Simulation summary

crystal; space group; functional; result
Sm4Be2Al2O11; C2; r²SCAN; "mass density 6.95 g/cc; energy relative to the most stable decomposition products 58 meV atom⁻¹"
Cd₂O₃; P2₁/c; r²SCAN; "mass density 6.82 g/cc; energy relative to the most stable decomposition products 276 meV atom⁻¹; cohesive energy E_c 2.87 eV per atom"